DFT results

DFT-PBE run on Cd₅HgS₆ [P-3m1] (remark: doubtful: it includes the strain energy of another functional's geometry) finished: formation enthalpy = -0.42 eV/atom
DFT-PBEsol run on CuNiSn2 [P-3m1] finished: formation enthalpy = -0.10 eV/atom
rev-vdW-DF2 run on SnGe4STe4 [R3m] finished: formation enthalpy = -0.19 eV/atom
DFT (LDA) run on LaBiAl₂O₆ [Imm2] (remark: doubtful: it includes the strain energy of another functional's geometry) finished: formation enthalpy = -3.06 eV/atom
DFT-PBE run on VOSe [Cmmm] finished: formation enthalpy = -1.47 eV/atom
DFT (r2SCAN) run on HfAgSn [P-62m] finished: formation enthalpy = -0.08 eV/atom
DFT-PBEsol run on WSnS4 [Imma] finished: formation enthalpy = -0.48 eV/atom
PBE+U run on MgCdNiF₆ [P-31c] finished: formation enthalpy = -2.89 eV/atom
DFT (LDA) run on YHg [Fm-3m] finished: formation enthalpy = -0.41 eV/atom
SCAN run on Sc7GaN8 [P2/m] (remark: doubtful: it includes the strain energy of another functional's geometry) finished: formation enthalpy = -1.94 eV/atom
SevenNet-0 (machine-learned potential) run on MnZnTe2 [R3m] (remark: not the ground state) finished: formation enthalpy = -0.30 eV/atom
RPBE run on CaSc₂SnO₆ [R-3] (remark: doubtful: it includes the strain energy of another functional's geometry) finished: formation enthalpy = -2.63 eV/atom
AM05 run on Pb₂HgH₆ [I4/mmm] (remark: doubtful: it includes the strain energy of another functional's geometry) finished: formation enthalpy = 0.48 eV/atom
PET-OMat-S (machine-learned potential) run on NdPt3 [Pm-3m] finished: formation enthalpy = -0.85 eV/atom
PET-OMat-S (machine-learned potential) run on CoCuAl₄ [R-3m] finished: formation enthalpy = -0.26 eV/atom
DFT (r2SCAN) run on SnSi₅C₆ [R3] (remark: doubtful: it includes the strain energy of another functional's geometry) finished: formation enthalpy = -0.12 eV/atom
DFT-PBEsol run on Hf₃Zr₃AlPb [R-3] finished: formation enthalpy = -0.18 eV/atom
DFT (LDA) run on SnC [R3m] (remark: doubtful: it includes the strain energy of another functional's geometry) finished: formation enthalpy = 1.28 eV/atom
DFT-PBEsol run on LaTaO₄ [P2₁/c] finished: formation enthalpy = -3.17 eV/atom
DFT-PBEsol run on AgSn3 [Cmmm] finished: formation enthalpy = 0.06 eV/atom
MACE-MPA-0 (machine-learned potential) run on PdCo3 [P-6m2] finished: formation enthalpy = 0.08 eV/atom
MACE-MPA-0 (machine-learned potential) run on TaNbN₂ [Imm2] finished: formation enthalpy = -1.09 eV/atom
PET-OMat-S (machine-learned potential) run on PbBi₂Te₄, nanosheet finished: formation enthalpy = -0.28 eV/atom
DFT-PBEsol run on MgZn₄S₅ [R3m] finished: formation enthalpy = -0.92 eV/atom
DFT-PBEsol run on BaMn₄O₈ [R-3m] finished: formation enthalpy = -2.02 eV/atom
MACE-MPA-0 (machine-learned potential) run on Sn₂CSi₅ [Cmm2] finished: formation enthalpy = 0.28 eV/atom
DFT (r2SCAN) run on In₂Al₃P₂As₃ [R3m] (remark: doubtful: it includes the strain energy of another functional's geometry) finished: formation enthalpy = -0.52 eV/atom
DFT (LDA) run on GaAl₃As₃P [R3m] finished: formation enthalpy = -0.48 eV/atom
DFT (r2SCAN) run on HfCoNiSi₂ [I-4m2] (remark: doubtful: it includes the strain energy of another functional's geometry) finished: formation enthalpy = -0.74 eV/atom
DFT-PBEsol run on KAg₂PS₄ [I-42m] finished: formation enthalpy = -0.50 eV/atom
PET-OMat-S (machine-learned potential) run on NbWSe₃Te [P3m1] (remark: doubtful: it includes the strain energy of another functional's geometry) finished: formation enthalpy = -0.55 eV/atom
LAK run on Au₃Cu₃Sn₅In [P3m1] (remark: doubtful: it includes the strain energy of another functional's geometry) finished: formation enthalpy = 0.05 eV/atom